First-principles data

SeTeTh (P-62m, #189) / r2SCAN+rVV10 / ΔH_f: -1.79 eV atom⁻¹
O4SiV2 (Fd-3m, #227) / r2SCAN+U / density ρ: 4.61 g/cm³ / energy relative to the most stable decomposition products: -43 meV per atom
EuHg7S8Se8Zn8 (R3m, #160), (11-23) facet / r2SCAN+rVV10 / surface formation energy: 0.56 J/m^2
B3FeReW2 (Cmcm, #63) / r²SCAN / density ρ: 14.96 g/cm³ / energy relative to the most stable decomposition products: 71 meV per atom / crystal binding energy relative to isolated atoms: 6.95 eV atom⁻¹ / density of states at the Fermi level: 0.43 per eV per atom
GeIn2N4Zn (Pna2_1, #33) / r²SCAN / ΔH_f: -0.18 eV atom⁻¹
GdGe39PS31Se8 (P1, #1) / r²SCAN (remark: the magnetic order is undecided) / largest site-resolved magnetic moment: 6.98 μ_B / saturation magnetisation μ_0M_s: 0.04 T / energetic preference for ferromagnetism over the lowest-lying alternative ordering: 0.0 meV per magnetic atom
Ba8K8Nb8S31Te (P1, #1) / HSEsol / density ρ: 3.37 g/cm³
Ca4SnTe5 (P2_1/m, #11) / HSE / calculated band gap: 1.17 eV
Ag15CuN32NbP15 (P1, #1) / r2SCANh / ΔH_f: -0.20 eV atom⁻¹
BiO32Rb8Sr8V7 (P1, #1) / r²SCAN / ΔH_f: -2.71 eV atom⁻¹
Gd3Be2AlO8 (P21/c) / r²SCAN / density ρ: 7.23 g/cm³ / energy relative to the most stable decomposition products: 73 meV per atom / crystal binding energy relative to isolated atoms: 6.67 eV atom⁻¹
KO5Sc3 (Pnma, #62) / r2SCAN+rVV10 / magnetization M: 0.00 μ_B/atom